Simulation summary

| compound | symmetry | case | method | remark | result |
|---|---|---|---|---|---|
| Mg2Cd4S4TeSe | Cm | - | SevenNet-0 (machine-learned potential) | - | E_form -0.82 eV per atom |
| Tl3Ho(111) surface | Pm-3m | thickness t = 5.4 Å | PBEsol | doubtful | DOS within ~0.2 eV of E_F 2.369 states/eV per atom; spin polarization near E_F -70.99 % |
| Zn3Pd(100) surface | I4/mmm | thickness t = 7.4 Å | r2SCAN+SOC | doubtful: it includes the strain energy of another functional's geometry | surface energy σ 1.41 J m⁻² |
| Sn2Ag2Mg2Sr | R-3m | - | PBEsol | - | DOS within ~0.2 eV of E_F 0.249 states/eV per atom; G_VRH 26.67 GPa; Hill Young's modulus E_H 67.77 GPa; single-crystal elastic constant C11 114.6 GPa; single-crystal elastic constant C12 34.85 GPa; single-crystal elastic constant C13 21.31 GPa |
| Na3GaI4 | I4/mmm | (100) surface, 6.4 Å film | PBEsol | - | calculated lowest direct bandgap 2.661 eV |
| Cu2Ag3(101) surface | P4/nmm | thickness t = 5.6 Å | r2SCAN | - | workfunction 4.41 eV |
| Sr2Pt3PdSi4 | P-4m2 | - | SOGGA | - | DOS within ~0.4 eV of E_F 0.470 states/eV per atom |
| CuPdHf(110) surface | P4/mmm | thickness t = 9.5 Å | LDA | - | workfunction 4.56 eV |
| VCuRb2S4(010) surface | Fddd | thickness t = 6.6 Å | PBEsol | - | surface energy σ 0.24 J m⁻² |
| ZnPtSr2(010) surface | P2_1/m | thickness t = 8.8 Å | HSE06 | - | workfunction 2.76 eV |
| Bi2Sn4Cu5Au | P3m1 | Sb-for-Bi substitution (SbBi) (next to 6 Cu), site fraction 1/6 | PBEsol | - | ΔE_sub -0.29 eV |
| La2Pd3ZnGe4 | C222 | Sn substituting for Ge (site 2 of 3), 1 in 12 | HSE06 | - | DOS within ~0.4 eV of E_F 0.329 states/eV per atom |
| Bi2AsTe(10-10) surface | R-3m | thickness t = 5.2 Å | v2-sregTM | - | workfunction 4.00 eV |
| cristobalite-type GeO2 | P4_12_12 | Rh-for-Ge substitution (RhGe), site fraction 1/8 | r2SCAN+rVV10 | - | total spin moment per cell 1 Bohr magnetons; largest single-site spin moment (m_max) 0.659 Bohr magnetons |
| RhZrAs(010) surface | Pnma | thickness t = 3.9 Å | r2SCAN+D3(BJ)+SOC | - | workfunction 4.17 eV |
| NbMn2S6 | C2/m | sheet, 1 layer | r2SCAN+rVV10 | doubtful: it includes the strain energy of another functional's geometry | E_form -0.92 eV per atom |